Simulation summary

According to PBE+D3(BJ), a freestanding sheet of monoclinic ordered MoS1.5Se0.5 (space group P2_1/m, #11) (1 layer thick) (remark: doubtful) has a CBM depth below vacuum of 3.8 eV.
According to PBEsol, the (001) face of α-cristobalite silica (space group P4_12_12, #92) (t_film = 5.3 Å) has a CBM depth below vacuum of 4.0 eV. Measurements on SiO2 (amorphous) find an electron affinity of 0.9 eV (300 K, approximate).
According to LDA, a (110)-oriented film of disilicon dinitride oxide (Si2N2O) (thickness of about 14 Å, with substitution of the outermost N by As) has a CBM depth below vacuum of 4.8 eV.
At the PBEsol level, the (010) surface of GeSnO4 (space group Cmmm) (6.6 Å film) shows a CBM depth below vacuum of 6.9 eV.